DFT results

Compound, Case, Method, Remark, Charge state of lowest formation energy over the whole Si band gap [e]
Si4O5N2/Si(001), "Si dangling bond (backed by three Si, a model of the Pb1 centre) with Sb in place of the Si near the interface, in the silicon, 1.1 Å away from interface 2", HSE06, one site in one model; shallow levels aren't counted, 0.00
an O vacancy near the interface of HfO2/SiO2 on Si(001), "2.3 Å into the amorphous SiO2 from interface 3, the second interface of SiO2 with HfO2, at a site bonded to 2 Si", TASK, one site in one model; shallow levels aren't counted, 0.00
P_Si near the Si3N4/Si(001) interface, "in the silicon, 9.3 Å away from interface 1", HISS, one site in one model; shallow levels aren't counted, 1
a Si dangling bond (backed by two N and one O) with As in place of the Si near the interface of Si2N2O on Si(001), 3.4 Å into the amorphous Si2N2O from interface 2, HSE06, one site in one model; shallow levels aren't counted, 0.00
N_Si–H complex near the SiO2/Si(001) interface (model 2), 0.8 Å from interface 1 on the amorphous SiO2 side, HSE06, one site in one model; shallow levels aren't counted; includes a wider rearrangement of the stack; its depth differs with its charge, 0.00